DFT results

CrFePd₈Au₂ in #69
functional: AM05
remark: not the ground state; doubtful: it includes the strain energy of another functional's geometry
formation energy referenced to the Pmmm phases of FePd₄Au and CrPd₄Au: 11.20 meV/atom